{"formula": "gaseous Fe2(C9H20N3)2(hmds)2 (C9H20N3 has SMILES CCN(CC)C(=[N-])N(CC)CC)", "case": "from the crystal with space group P-1, 2 formula units per primitive cell", "xc": "r²SCAN on an unrelaxed geometry taken from a crystal", "remark": "the crystal's bond lengths may be wrong, to judge by measurements", "energy of the S = 4 state relative to the broken-symmetry S = 0 state [kJ/mol]": 45, "energy of the S = 3 state relative to the broken-symmetry S = 0 state [kJ/mol]": 94, "energy of the S = 2 state relative to the broken-symmetry S = 0 state [kJ/mol]": 146, "energy of the S = 1 state relative to the broken-symmetry S = 0 state [kJ/mol]": 241, "energy of the S = 5 state relative to the broken-symmetry S = 0 state [kJ/mol]": 300, "energy of the S = 0 state relative to the broken-symmetry S = 0 state [kJ/mol]": 455}